First-principles data

crystal & space group & system & theory & E$_f$ [eV atom⁻¹] & experiment \\
\hline
Ba4PoO6 & R-3c & - & r2SCAN & -2.39 & - \\
rhombohedral Ga$_3$O$_6$Sc & R3 & - & PBE0 & -2.36 & - \\
TaNbO5 & Pnma & - & r2SCAN & -2.97 & - \\
Sr3(CN2)2Te & Pnnm & - & HSE06 & -1.00 & - \\
monoclinic Be$_3$MgN$_4$Si & P2$_1$/m & - & r2SCAN & -1.20 & - \\
rhombohedral Cs$_4$Ge$_4$O$_{15}$Ta$_2$ & R$\bar{3}$m & - & r2SCAN & -2.25 & - \\
tetragonal Cu$_9$O$_2$ & P$\bar{4}$m2 & - & r2SCAN & -0.17 & - \\
cubic NNb$_4$O$_3$ & Pm$\bar{3}$n & - & r2SCAN & -1.97 & - \\
Sc2PbB3 & P-3m1 & - & r2SCAN+rVV10 & -0.70 & - \\
rhombohedral AcBi$_3$K$_3$RbS$_8$ & R32 & spin-paired calculation & r2SCAN+rVV10 & -1.25 & - \\
orthorhombic F$_{32}$LiPa$_4$Tl$_{11}$ & Amm2 & - & PBE0 & -3.02 & - \\
Ni3Sb2S2 & C2/m & - & r2SCAN & -0.33 & - \\
W2As3TeSe3 & P312 & - & r2SCAN+rVV10 & -0.26 & - \\
cubic TiW$_3$ & Fm$\bar{3}$m & - & PBEsol & -0.07 & - \\
tetragonal Au$_2$GaNi$_2$RhZn$_3$ & I4mm & - & r2SCAN & -0.32 & - \\
NaLi10Ca4NbSi4S20 & C2 & - & r2SCAN+rVV10 & -1.47 & - \\
monoclinic As$_7$Cu$_{24}$IS$_{32}$ & Cm & - & r2SCANh & -0.26 & - \\
monoclinic Dy$_3$Si$_4$Sr & P2$_1$/m & - & r2SCAN & -0.78 & - \\
rhombohedral Si$_3$C$_3$H & R$\bar{3}$m & - & r2SCAN+rVV10 & -0.25 & - \\
tetragonal GeSi$_3$ & P$\bar{4}$m2 & - & r2SCAN & 0.01 & - \\
rhombohedral Ce$_6$O$_{12}$V & R$\bar{3}$ & - & r2SCAN & -3.57 & - \\
tetragonal LaPd$_2$ & P4/nmm & - & r2SCAN & -0.77 & - \\
orthorhombic TiB (titanium monoboride) & Immm & - & r2SCAN & -0.80 & TiB (orthorhombic, Pnma): formation enthalpy -160.2 kJ/mol (298 K) \\
triclinic AcBa$_{16}$FO$_{47}$Sn$_{15}$ & P1 & - & B3LYP & -2.34 & - \\